First-principles data

formula & symmetry & theory & static dielectric constant \\
\hline
rhombohedral Ag2 O11 Ta4 & R3̄c, rhombohedral & r2SCAN & 75.2 \\
orthorhombic Al1 Sc1 Se3 & Ama2, orthorhombic & r2SCAN and r2SCAN+rVV10 & 10.3 \\